Simulation summary

With r²SCAN, we obtain for β-Mn-type Ag₂Pd₃S a states at the Fermi level per eV per atom of its element (Pd 4d) of 0.41, a states at the Fermi level per eV per atom of its element (Ag 4d) of 0.020 and a states at the Fermi level per eV per atom of its element (S 3p) of 0.52.
With r²SCAN, we obtain for SrNiRh (Imma) a states at the Fermi level per eV per atom of its element (Sr 4d) of 0.15, a states at the Fermi level per eV per atom of its element (Ni 3d) of 0.85 and a states at the Fermi level per eV per atom of its element (Rh 4d) of 0.71.
With r²SCAN, we obtain for Al₂AuNiLa (P4/nmm, no. 129) a states at the Fermi level per eV per atom of its element (La 5d) of 1.01, a states at the Fermi level per eV per atom of its element (La 4f) of 0.083, a states at the Fermi level per eV per atom of its element (Ni 3d) of 0.61, a states at the Fermi level per eV per atom of its element (Au 5d) of 0.090 and a states at the Fermi level per eV per atom of its element (Al 3p) of 0.63.
Calculations on Mn₃W₂Si (P6₃/mmc, no. 194) with r²SCAN yield a states at the Fermi level per eV per atom of its element (W 5d) of 0.46, a states at the Fermi level per eV per atom of its element (Mn 3d) of 0.50 and a states at the Fermi level per eV per atom of its element (Si 3p) of 0.064.
With r²SCAN, we obtain for GaPd₂Y (R-3m, no. 166) a states at the Fermi level per eV per atom of its element (Y 4d) of 0.55, a states at the Fermi level per eV per atom of its element (Pd 4d) of 0.20, a states at the Fermi level per eV per atom of its element (Ga 4s) of 0.041 and a states at the Fermi level per eV per atom of its element (Ga 4p) of 0.68.
With r²SCAN, we obtain for RhPd8Ag2 (C2/m) a states at the Fermi level per eV per atom of its element (Rh 4d) of 2.02, a states at the Fermi level per eV per atom of its element (Pd 4d) of 0.97 and a states at the Fermi level per eV per atom of its element (Ag 4d) of 0.12.
Calculations on GaRhCoTi (F-43m, no. 216) with r²SCAN yield a states at the Fermi level per eV per atom of its element (Ti 3d) of 0.43, a states at the Fermi level per eV per atom of its element (Co 3d) of 0.25, a states at the Fermi level per eV per atom of its element (Rh 4d) of 0.26, a states at the Fermi level per eV per atom of its element (Ga 4s) of 0.015 and a states at the Fermi level per eV per atom of its element (Ga 4p) of 0.20.
With r²SCAN, we obtain for CoVSc (Imma, no. 74) a states at the Fermi level per eV per atom of its element (Sc 3d) of 0.49, a states at the Fermi level per eV per atom of its element (V 3d) of 1.06 and a states at the Fermi level per eV per atom of its element (Co 3d) of 0.49.
Calculations on GaPtRh₆ (C2/m, no. 12) with r²SCAN yield a states at the Fermi level per eV per atom of its element (Rh 4d) of 1.27, a states at the Fermi level per eV per atom of its element (Pt 5d) of 1.20, a states at the Fermi level per eV per atom of its element (Ga 4s) of 0.029 and a states at the Fermi level per eV per atom of its element (Ga 4p) of 0.13.
With r²SCAN, we obtain for Pd₇W (I4/mmm, no. 139) a states at the Fermi level per eV per atom of its element (W 5d) of 1.75 and a states at the Fermi level per eV per atom of its element (Pd 4d) of 0.48.
With r²SCAN, we obtain for Rh₃CeB (Pm-3m, no. 221) a states at the Fermi level per eV per atom of its element (Ce 5d) of 0.034, a states at the Fermi level per eV per atom of its element (Ce 4f) of 3.49, a states at the Fermi level per eV per atom of its element (Rh 4d) of 0.15 and a states at the Fermi level per eV per atom of its element (B 2p) of 0.024.
With r²SCAN, we obtain for Pd9AlSn2 (P4/mmm) a states at the Fermi level per eV per atom of its element (Pd 4d) of 0.61, a states at the Fermi level per eV per atom of its element (Al 3p) of 0.16, a states at the Fermi level per eV per atom of its element (Sn 5s) of 0.12 and a states at the Fermi level per eV per atom of its element (Sn 5p) of 0.23.
With r²SCAN, we obtain for Pt₆PdSc (P4/mmm, no. 123) a states at the Fermi level per eV per atom of its element (Sc 3d) of 0.20, a states at the Fermi level per eV per atom of its element (Pd 4d) of 0.83 and a states at the Fermi level per eV per atom of its element (Pt 5d) of 1.07.
With r²SCAN, we obtain for Pt₃Sc₅ (P4/ncc, no. 130) a states at the Fermi level per eV per atom of its element (Sc 3d) of 0.95 and a states at the Fermi level per eV per atom of its element (Pt 5d) of 0.12.
Calculations on Y3Ag4Zn4 (Immm) with r²SCAN yield a states at the Fermi level per eV per atom of its element (Y 4d) of 1.24, a states at the Fermi level per eV per atom of its element (Ag 4d) of 0.053 and a states at the Fermi level per eV per atom of its element (Zn 3d) of 0.010.
Calculations on Fe5RhPt4 (Pmmm) with r²SCAN yield a states at the Fermi level per eV per atom of its element (Fe 3d) of 0.49, a states at the Fermi level per eV per atom of its element (Rh 4d) of 0.36 and a states at the Fermi level per eV per atom of its element (Pt 5d) of 0.21.
Calculations on NbLa₃Sb₅ (P6₃/mcm, no. 193) with r2SCAN+rVV10 yield a states at the Fermi level per eV per atom of its element (La 5d) of 0.25, a states at the Fermi level per eV per atom of its element (La 4f) of 0.094, a states at the Fermi level per eV per atom of its element (Nb 4d) of 1.16, a states at the Fermi level per eV per atom of its element (Sb 5s) of 0.010 and a states at the Fermi level per eV per atom of its element (Sb 5p) of 0.29.
Calculations on RhLaTe (P6₃/mmc, no. 194) with r²SCAN yield a states at the Fermi level per eV per atom of its element (La 5d) of 0.43, a states at the Fermi level per eV per atom of its element (La 4f) of 0.047, a states at the Fermi level per eV per atom of its element (Rh 4d) of 0.14, a states at the Fermi level per eV per atom of its element (Te 5s) of 0.003 and a states at the Fermi level per eV per atom of its element (Te 5p) of 0.073.
With r²SCAN, we obtain for Be₁₇Hf₂ (P6₃/mmc, no. 194) a states at the Fermi level per eV per atom of its element (Hf 5d) of 0.38.
Calculations on PdCoZr₆ (I4/mmm, no. 139) with r²SCAN yield a states at the Fermi level per eV per atom of its element (Zr 4d) of 0.80, a states at the Fermi level per eV per atom of its element (Co 3d) of 0.34 and a states at the Fermi level per eV per atom of its element (Pd 4d) of 0.32.
Calculations on Sc₈SbAs₃Te₄ (R-3m, no. 166) with r²SCAN yield a states at the Fermi level per eV per atom of its element (Te 5p) of 0.076.
With r²SCAN, we obtain for Ga₆Co₆Sc (Immm, no. 71) a states at the Fermi level per eV per atom of its element (Sc 3d) of 0.66, a states at the Fermi level per eV per atom of its element (Co 3d) of 0.67, a states at the Fermi level per eV per atom of its element (Ga 4s) of 0.031 and a states at the Fermi level per eV per atom of its element (Ga 4p) of 0.22.
Calculations on In₃Ni₂Mg₈ (Cmmm, no. 65) with r²SCAN yield a states at the Fermi level per eV per atom of its element (Ni 3d) of 0.33, a states at the Fermi level per eV per atom of its element (In 5s) of 0.084 and a states at the Fermi level per eV per atom of its element (In 5p) of 0.63.
With r²SCAN, we obtain for In₂AuHf (P4/mmm, no. 123) a states at the Fermi level per eV per atom of its element (Hf 5d) of 0.91, a states at the Fermi level per eV per atom of its element (Au 5d) of 0.12, a states at the Fermi level per eV per atom of its element (In 5s) of 0.024 and a states at the Fermi level per eV per atom of its element (In 5p) of 0.16.
Calculations on Al₇Ir₅Ca₆ (P6₃/mcm, no. 193) with r²SCAN yield a states at the Fermi level per eV per atom of its element (Ca 3d) of 0.48, a states at the Fermi level per eV per atom of its element (Ir 5d) of 0.62 and a states at the Fermi level per eV per atom of its element (Al 3p) of 0.73.
With r²SCAN, we obtain for ErAu (Cmcm) a states at the Fermi level per eV per atom of its element (Er 5d) of 0.88 and a states at the Fermi level per eV per atom of its element (Au 5d) of 0.041.
Calculations on AlPd₂Ca (R-3m, no. 166) with r²SCAN yield a states at the Fermi level per eV per atom of its element (Ca 3d) of 0.31, a states at the Fermi level per eV per atom of its element (Pd 4d) of 0.17 and a states at the Fermi level per eV per atom of its element (Al 3p) of 0.55.
With r²SCAN, we obtain for TiZr₅N₆ (C2/m, no. 12) a states at the Fermi level per eV per atom of its element (Zr 4d) of 0.47, a states at the Fermi level per eV per atom of its element (Ti 3d) of 1.16 and a states at the Fermi level per eV per atom of its element (N 2p) of 0.11.
Calculations on AlSc (Pbam, no. 55) with r²SCAN yield a states at the Fermi level per eV per atom of its element (Sc 3d) of 0.79 and a states at the Fermi level per eV per atom of its element (Al 3p) of 0.15.
Calculations on GaPtLa₂ (P2₁/m, no. 11) with r²SCAN yield a states at the Fermi level per eV per atom of its element (La 5d) of 0.68, a states at the Fermi level per eV per atom of its element (La 4f) of 0.11, a states at the Fermi level per eV per atom of its element (Pt 5d) of 0.16, a states at the Fermi level per eV per atom of its element (Ga 4s) of 0.034 and a states at the Fermi level per eV per atom of its element (Ga 4p) of 1.03.
Calculations on CrHgCl₃ (R-3, no. 148) with r2SCAN+U+rVV10 yield a states at the Fermi level per eV per atom of its element (Hg 5d) of 0.001, a states at the Fermi level per eV per atom of its element (Cr 3d) of 0.47 and a states at the Fermi level per eV per atom of its element (Cl 3p) of 0.084.
Calculations on Mg2MnB6 (Pbam) with r²SCAN yield a states at the Fermi level per eV per atom of its element (Mn 3d) of 0.29 and a states at the Fermi level per eV per atom of its element (B 2p) of 0.086.